Simulation summary

crystal & symmetry & case & functional & result \\
\hline
(100) monoclinic Ta₃NbV surface & C2/m & 6.6 Å film & HSE12s & work function 3.6 eV \\
Zr2PdAu & P4/mmm & neutral Au vacancy, 32-atom cell, from the pure elements & r²SCAN & defect formation energy 2.4 eV \\